r²SCAN+D3(BJ)-ATM run on Br₂Cl₄K₂Ru(101) (I4/mmm, no. 139), 11.4 Å thick film finished: IP = 5.81 eV
rVV10 run on CrISe (Pmmn, no. 59), two-dimensional structure, 3-layer slab finished: IP = 5.39 eV
SG4 run on Br₆CsGeSc(112̄0) (P312, no. 149), 14.0 Å thick film finished: IP = 6.26 eV
r²SCAN+rVV10 run on cobalt osmium fluoride CoOsF₆ (R3̄, no. 148), (112̄0) facet, 13.0 Å thick film finished: IP = 6.56 eV
optB88-vdW run on Ba2HgAsSb (P21/m), (010) surface, 7.1 Å film finished: IP = 3.61 eV
HSEsol run on GeSiO4 (Cmmm), (010) surface, 6.1 Å film finished: IP = 9.27 eV
r²SCAN+rVV10 run on ilmenite-type O₃SnTi (R3̄, no. 148), two-dimensional structure, 2-layer slab finished: IP = 4.92 eV
OFR2 run on ordered MoS₀.₅Se₁.₅, Te substitutional on Se (Te_{Se}) (site 2 of 3) in a sheet, substitution level 1/18 (remark: doubtful) finished: IP = 5.65 eV
r²SCAN run on manganese gallium oxide (MnGa₂O₄) (C2/m, no. 12), (110) facet, 14.3 Å thick film (remark: not the ground state) finished: IP = 4.64 eV
TASK run on F₄Fr₅H(110) (I4/m, no. 87), 13.7 Å thick film finished: IP = 2.90 eV
GGA-PBEsol run on magnesium mercury telluride MgHg₂Te₃ (Imm2, no. 44), (010) facet, 20.6 Å thick film finished: IP = 5.26 eV
LDA run on I₂S₂Ti, Hf substitutional on Ti (Hf_{Ti}) in a sheet, substitution level 1/8 finished: IP = 6.09 eV
MS-PBEl run on potassium mercury telluride K₂HgTe₂ (C2/m, no. 12), (010) facet, 10.6 Å thick film finished: IP = 4.67 eV
PBEsol+D3(BJ) run on cadmium metagermanate (CdGeO₃) (C2/c, no. 15), (001) facet, 7.9 Å thick film finished: IP = 6.56 eV
r²SCAN run on radium silver tin selenide RaAg₂SnSe₄ (I222, no. 23), (100) facet, 10.5 Å thick film (remark: doubtful: the cells may differ in a second way, such as a distortion that only some of them made, so their differences needn't come from the stated change) finished: IP = 5.27 eV
r²SCAN run on ordered In₀.₅Ga₀.₅S(010) (P2₁/m, no. 11), 5.5 Å thick film finished: IP = 5.27 eV